Formula	System	Theory	Remark	Result
COOH adsorbed on Ir(111) precovered with 1.9 (MeCp) per nm²	1.61 nm² cell	optB88-vdW//rev-vdW-DF2	the same calculation in rev-vdW-DF2 missed its lab check on clean surfaces	formation energy relative to H2O(g), CH4(g) and H2(g) 0.89 eV
Si atom adsorbed on Mo(110) at a SiCl precoverage of 7.1 nm⁻²	1.12 nm² surface supercell	RPBE//rev-vdW-DF2	the same calculation in rev-vdW-DF2 missed its lab check on clean surfaces	formation energy with SiH4(g) and H2(g) as reference states 0.60 eV; change in adsorption energy relative to the clean surface (positive = weaker binding) 1.49 eV
CH/Ru(10-15)	-	optB88-vdW//rev-vdW-DF2	the same calculation in rev-vdW-DF2 missed its lab check	formation energy with CH4(g) and H2(g) as reference states 0.51 eV
oxygen interstitial defect in amorphous In-Ga-Zn oxide of metal composition In:Ga:Zn = 2:1:3	at a site where it rests at charge 0 as a peroxide ion, with O bonded to Zn at 1.90 Å, Zn at 2.05 Å, and O bonded to Zn at 2.08 Å, Zn at 2.12 Å, In at 2.14 Å, Fermi level at the conduction band minimum, against ½O2	DD-PBE0	a learned potential made the glass; not checked against measurements, and a related check on crystals missed; one site in one model	formation energy at charge 0 0.84 eV; formation energy at charge -2 -1.81 eV
NC(O)O adsorbed on Cu(111)	-	optB88-vdW//rev-vdW-DF2	the same calculation in rev-vdW-DF2 missed its lab check	ΔE_form (ref. NH3(g), CH4(g), H2O(g), H2(g)) 3.53 eV
CHCHCHCCH adsorbed on Al-terminated θ-CuAl2(001)	-	rev-vdW-DF2	this method missed its lab check	formation energy with CH4(g) and H2(g) as reference states 5.42 eV
F_i defect in amorphous Ga-Zn oxide, cation ratio Ga:Zn = 5:1	site of a twofold-coordinated fluoride anion at charge -1, F–Ga distances of 1.93 and 2.18 Å, Fermi energy at the conduction band edge, with respect to ½F2	HISS	a learned potential made the glass; not checked against measurements; one site in one model	formation energy at charge -1 -4.07 eV
a-InGaZnO4:O_i	at a site where it rests at charge 0 as a peroxide ion, with O bonded to Ga at 2.00 Å, Zn at 2.28 Å, and O bonded to Ga at 1.93 Å, Zn at 2.14 Å, In at 2.43 Å, Fermi level at the conduction band minimum, against ½O2	r²SCAN	a learned potential made the glass; not checked against measurements, and a related check on crystals missed; one site in one model; includes a lasting rearrangement of the glass	formation energy at charge -2 -0.82 eV
oxygen interstitial defect in amorphous In-Ga-Zn oxide of metal composition In:Ga:Zn = 2:3:1	averaged over sites, EF = CBM, ½O2 reference	r²SCAN	a learned potential made the glass; not checked against measurements, and a related check on crystals missed	formation energy at charge 0 0.79 eV; formation energy at charge -2 -1.09 eV
Ni(PF3)3 on the Ni/Si-terminated (111) surface of NiSi	-	optB88-vdW//rev-vdW-DF2	the same calculation in rev-vdW-DF2 missed its lab check	formation energy w.r.t. Ni(s) + HF(g) + PH3(g) + H2(g) -7.49 eV
N on O's site in amorphous In-Ga-Zn oxide (In:Ga:Zn = 2:1:1)	mean over 3 sites with 3 In + 1 Zn around the defect's anion, Fermi level at the conduction band minimum, against ½N2 and ½O2	HSE	a learned potential made the glass; not checked against measurements, and a related check on crystals missed	formation energy at charge -1 4.01 eV
W(CH2) on tetragonal WSi2(112) with Si termination	-	rev-vdW-DF2	this method missed its lab check	E_form (ref. W(s), CH4(g), H2(g)) 1.55 eV